Computed values

Calculations on gaseous SiCl2Br2 (name: dibromodichlorosilane) with PBE0-D3(BJ)//ωB97X-D3(BJ) (remark: not checked against measurements) yield an adiabatic electron affinity of 1.18 eV and an anion vertical detachment energy of 2.92 eV.

Calculations on gaseous Ta(NEt)Br2 (name: dibromo(ethylimido)tantalum) with ωB97M-V//ωB97X-D3(BJ) (remark: not checked against measurements; a ground state's spin is unsure; spin-contaminated) yield an adiabatic electron affinity of 1.51 eV.

Calculations on gaseous AlMe2F (name: fluorodimethylaluminium) with B2GP-PLYP-D3(BJ)//ωB97X-D3(BJ) (remark: not checked against measurements; the ion is at best metastable) yield an adiabatic electron affinity of 0.04 eV and an anion vertical detachment energy of 0.85 eV.

With r2SCAN-D4//ωB97X-D3(BJ), we obtain for gaseous HfMe4 (name: tetramethylhafnium) (remark: not checked against measurements; the ion is at best metastable) an adiabatic electron affinity of -0.28 eV and an anion vertical detachment energy of 0.64 eV.

Calculations on gaseous ZnH(OMe) (name: hydrido(methoxo)zinc) with CCSD(T)//ωB97X-D3(BJ) (remark: not checked against measurements; the ion is at best metastable) yield an adiabatic electron affinity of -0.10 eV and an anion vertical detachment energy of 0.78 eV.

Calculations on gaseous SiEtF (name: ethylfluorosilicon) with r2SCAN-D4//ωB97X-D3(BJ) (remark: this method's mean absolute error is over its lab check's limit) yield an adiabatic electron affinity of 0.67 eV.

With B2GP-PLYP-D3(BJ)//ωB97X-D3(BJ), we obtain for gaseous Ge(dmamp)2 (name: bis(1-dimethylamino-2-methyl-2-propoxo)germanium) (remark: not checked against measurements; the ion is at best metastable) an adiabatic electron affinity (the anion is rearranged) of -0.68 eV and an anion vertical detachment energy (the anion is rearranged) of 0.65 eV.

With r2SCAN-D4//ωB97X-D3(BJ), we obtain for gaseous ZrCpCl (name: chloro(cyclopentadienyl)zirconium) (remark: not checked against measurements; a ground state's spin is unsure) an adiabatic electron affinity of 0.90 eV and an anion vertical detachment energy of 0.94 eV.

With CCSD(T)//ωB97X-D3(BJ), we obtain for gaseous IrH2 (name: iridium dihydride) (remark: not checked against measurements; a ground state's spin is unsure) an adiabatic electron affinity of 1.07 eV and an anion vertical detachment energy of 1.06 eV.

With ωB97M-V//ωB97X-D3(BJ), we obtain for gaseous AlF2(SMe2) (name: (dimethyl sulfide)difluoroaluminium) (remark: not checked against measurements) an adiabatic electron affinity (the anion is in loosely held pieces) of 1.57 eV.

Calculations on gaseous AlMe(OMe)2 (name: dimethoxo(methyl)aluminium) with PBE0-D3(BJ)//ωB97X-D3(BJ) (remark: not checked against measurements; the ion is at best metastable) yield an adiabatic electron affinity of 0.07 eV and an anion vertical detachment energy of 1.00 eV.

With ωB97M-V//ωB97X-D3(BJ), we obtain for gaseous IrCp(C2H4)(CO) (name: carbonyl(cyclopentadienyl)(ethylene)iridium) (remark: not checked against measurements; the ion is at best metastable; a dipole-bound anion wouldn't show in this basis) an adiabatic electron affinity of -0.41 eV.

Calculations on gaseous SiI(OMe)3 (name: iodotrimethoxysilane) with ωB97M-V//ωB97X-D3(BJ) (remark: not checked against measurements; the ion is at best metastable) yield an adiabatic electron affinity of -0.10 eV and an anion vertical detachment energy of 2.05 eV.

Calculations on gaseous SiCl3 (name: silicon trichloride) with r2SCAN-D4//ωB97X-D3(BJ) (remark: this method's mean absolute error is over its lab check's limit) yield an adiabatic electron affinity of 2.69 eV.

With PBE0-D3(BJ)//ωB97X-D3(BJ), we obtain for gaseous InMe(NH3) (name: ammine(methyl)indium) (remark: not checked against measurements; the ion is at best metastable; a dipole-bound anion wouldn't show in this basis) an adiabatic electron affinity (the anion is in loosely held pieces) of 0.03 eV.

With CCSD(T)//ωB97X-D3(BJ), we obtain for gaseous GeMe3Cl (name: chlorotrimethylgermane) (remark: not checked against measurements; the ion is at best metastable; a dipole-bound anion wouldn't show in this basis) an adiabatic electron affinity (the anion is in loosely held pieces) of -0.46 eV.

Calculations on gaseous Zr(vinyl)3 (name: trivinylzirconium) with ωB97M-V//ωB97X-D3(BJ) (remark: not checked against measurements; a ground state's spin is unsure) yield an adiabatic electron affinity (the anion is rearranged) of 0.34 eV.

With CCSD(T)//ωB97X-D3(BJ), we obtain for gaseous In(MeCp) (name: (methylcyclopentadienyl)indium) (remark: not checked against measurements; more diffuse functions might bind the anion more; the ion is at best metastable) an adiabatic electron affinity of -0.23 eV and an anion vertical detachment energy of 0.13 eV.

Calculations on gaseous Al(iBu)Cl2 (name: dichloro(isobutyl)aluminium) with B2GP-PLYP-D3(BJ)//ωB97X-D3(BJ) (remark: not checked against measurements) yield an adiabatic electron affinity of 0.81 eV and an anion vertical detachment energy of 1.90 eV.

Calculations on gaseous CoCl2(C2H4) (name: dichloro(ethylene)cobalt) with CCSD(T)//ωB97X-D3(BJ) (remark: not checked against measurements; spin-contaminated) yield an adiabatic electron affinity of 2.58 eV and an anion vertical detachment energy of 3.13 eV.

Calculations on gaseous SiF2(NH3) (name: amminedifluorosilicon) with CCSD(T)//ωB97X-D3(BJ) (remark: not checked against measurements; the ion is at best metastable; a dipole-bound anion wouldn't show in this basis) yield an adiabatic electron affinity (the anion is in loosely held pieces) of -0.11 eV.

Calculations on gaseous BiF2 (name: bismuth difluoride) with ωB97M-V//ωB97X-D3(BJ) (remark: not checked against measurements; a ground state's spin is unsure) yield an adiabatic electron affinity of 1.76 eV and an anion vertical detachment energy of 2.86 eV.

Calculations on gaseous SnF3(OH2) (name: aquatrifluorotin) with ωB97M-V//ωB97X-D3(BJ) (remark: not checked against measurements) yield an adiabatic electron affinity (the anion is in loosely held pieces) of 4.17 eV.

With ωB97M-V//ωB97X-D3(BJ), we obtain for gaseous PH(SH) (name: hydrido(sulfanyl)phosphorus) (remark: not checked against measurements) an adiabatic electron affinity of 1.33 eV.

With r2SCAN-D4//ωB97X-D3(BJ), we obtain for gaseous HfH(NMe2)3 (name: tris(dimethylamido)hydridohafnium) (remark: not checked against measurements; more diffuse functions might bind the anion more; the ion is at best metastable) an adiabatic electron affinity of -0.52 eV and an anion vertical detachment energy of 0.29 eV.

With r2SCAN-D4//ωB97X-D3(BJ), we obtain for gaseous Zr(NMe2)3 (name: tris(dimethylamido)zirconium) (remark: not checked against measurements; more diffuse functions might bind the anion more) an adiabatic electron affinity of 0.06 eV and an anion vertical detachment energy of 0.03 eV.

With PBE0-D3(BJ)//ωB97X-D3(BJ), we obtain for gaseous CF3CH2 (name: 2,2,2-trifluoroethyl radical) (remark: this method's mean absolute error is over its lab check's limit) an adiabatic electron affinity of 1.31 eV.

Calculations on gaseous BCl2(py) (name: dichloro(pyridine)boron) with ωB97M-V//ωB97X-D3(BJ) (remark: not checked against measurements) yield an adiabatic electron affinity of 0.82 eV.

Calculations on gaseous SiHFCl (name: chlorofluorosilyl radical) with PBE0-D3(BJ)//ωB97X-D3(BJ) (remark: this method's mean absolute error is over its lab check's limit) yield an adiabatic electron affinity of 1.95 eV.

Calculations on gaseous Hf(OtBu)4 (name: tetrakis(tert-butoxo)hafnium) with ωB97M-V//ωB97X-D3(BJ) (remark: not checked against measurements; the ion is at best metastable) yield an adiabatic electron affinity of -0.60 eV and an anion vertical detachment energy of 1.52 eV.

With B2GP-PLYP-D3(BJ)//ωB97X-D3(BJ), we obtain for gaseous SbFBr (name: bromofluoroantimony) (remark: not checked against measurements; a ground state's spin is unsure) an adiabatic electron affinity of 1.65 eV and an anion vertical detachment energy of 1.73 eV.

With r2SCAN-D4//ωB97X-D3(BJ), we obtain for gaseous ZnH(hmds) (name: (bis(trimethylsilyl)amido)hydridozinc) (remark: not checked against measurements; the ion is at best metastable) an adiabatic electron affinity of 0.07 eV and an anion vertical detachment energy of 1.25 eV.